DFT-r2SCAN run on Mo2 Nb1 Te6 in C2/m, monoclinic (remark: doubtful: it includes the strain energy of another functional's geometry) finished: E_f = -0.32 eV/atom
DFT-r2SCAN run on V2Ti3Hf2N7 in R3m finished: E_f = -1.67 eV/atom
DFT-PBEsol run on Al1 Au1 Hf2 in I4/mmm, tetragonal finished: E_f = -0.45 eV/atom
rev-vdW-DF2 run on Mo1 Pt3 Te8 in C2/m, monoclinic finished: E_f = -0.25 eV/atom
DFT-PBEsol run on Cd1 Hg2 S4 Zn1 in P3m1, trigonal finished: E_f = -0.41 eV/atom
DFT-r2SCAN run on Ir1 Ni1 Ru1 Si3 in Pm, monoclinic finished: E_f = -0.49 eV/atom
GAM run on Zr3VS3Se5 in P3m1 (remark: doubtful: it includes the strain energy of another functional's geometry) finished: E_f = -0.61 eV/atom
DFT-r2SCAN run on Co3 Cu2 Ti2 in R3m, rhombohedral finished: E_f = 0.16 eV/atom
DFT-PBEsol run on Hf1 Ta4 W5 in P4/mmm, tetragonal finished: E_f = -0.04 eV/atom
DFT-HSE06 run on Bi1 In1 Pb1 in Cm, monoclinic finished: E_f = 0.04 eV/atom
DFT-HSE06 run on La2 O2 Zr1 in I4/mmm, tetragonal finished: E_f = -1.82 eV/atom
DFT-PBEsol run on Al1 In1 Te2 in R-3m, rhombohedral finished: E_f = -0.28 eV/atom
DFT-r2SCAN run on Ge3 Pb2 Se5 in R-3m, rhombohedral finished: E_f = -0.33 eV/atom
DFT-PBEsol run on Co4 Fe3 in I4/mmm, tetragonal finished: E_f = -0.01 eV/atom
RPA@PBEsol run on Co3 Ru5 in Im-3m, cubic (remark: doubtful: it includes the strain energy of another functional's geometry) finished: E_f = 0.44 eV/atom
DFT-PBEsol run on La6 O2 Sn3 in I4/mmm, tetragonal finished: E_f = -1.57 eV/atom